r2SCAN+rVV10 gives the etch step (*O)SiF3 + CF2(g) → SiF3-CF2-*O (CF2 inserting into the Si-O back bond; once the site has reacted with 2 HF) on a-SiO2 surface, OH coverage 4.1 nm⁻² (site with one Si atom initially bonded to three F (1.56, 1.57, 1.57 Å) and one O (1.60 Å), 1.45 nm² surface cell) (remark: one patch of a glass that a learned potential made; one site of one small amorphous model; the surface is metastable, as it has a lower form) a q_Bader(Si, reacting atom) at the TS of 3.35 e, a q_Bader(O, reacting atom) at the TS of -1.41 e and a q_Bader(C, reacting atom) at the TS of 1.13 e.